Simulation summary

formula	space group	functional	result
potassium bismuth aluminum oxide (K2Bi2Al2O7)	P-3m1, trigonal	r²SCAN	nearest-neighbour bond length d(Al–O) 1.74 angstrom; nearest-neighbour bond length d(Bi–O) 2.05 angstrom; nearest-neighbour bond length d(K–O) 2.88 angstrom
KLiSbBr6	P312, trigonal	r²SCAN+rVV10	nearest-neighbour bond length d(Li–Br) 2.70 angstrom; nearest-neighbour bond length d(Sb–Br) 2.70 angstrom; nearest-neighbour bond length d(K–Br) 3.22 angstrom
intermetallic BaSrGa2	P4/mmm, tetragonal	r²SCAN	nearest-neighbour bond length d(Sr–Ga) 3.29 angstrom; nearest-neighbour bond length d(Ba–Ga) 3.63 angstrom
intermetallic Ca2Au3Al	Cm, monoclinic	r²SCAN	nearest-neighbour bond length d(Au–Al) 2.55 angstrom; nearest-neighbour bond length d(Ca–Au) 3.07 angstrom
K4OF2	Pbam, orthorhombic	r²SCAN	nearest-neighbour bond length d(K–O) 2.54 angstrom; nearest-neighbour bond length d(K–F) 2.71 angstrom
YMnNi4	F-43m	r²SCAN	Ni–Ni nearest-neighbor distance 2.41 angstrom; nearest-neighbour bond length d(Mn–Ni) 2.85 angstrom; nearest-neighbour bond length d(Y–Ni) 2.86 angstrom
Ba3Ca13	P-6m2	r²SCAN	Ca–Ca nearest-neighbor distance 3.97 angstrom; nearest-neighbour bond length d(Ba–Ca) 4.06 angstrom
lanthanum platinum boride (LaPt3B)	P4mm, tetragonal	r²SCAN	nearest-neighbour bond length d(Pt–B) 2.13 angstrom; nearest-neighbour bond length d(La–Pt) 2.92 angstrom